DFT results

LaPtSi3 (lanthanum platinum silicide) (space group I4mm, No. 107) by DFT-HSE06 -> lowest optical phonon frequency at Γ (imaginary shown as negative) 106.6 cm^-1